{"formula": "Rb2ZnSeS", "sg": "P2_1/m", "xc": "r²SCAN+rVV10", "volume [Å³/atom]": 32.3}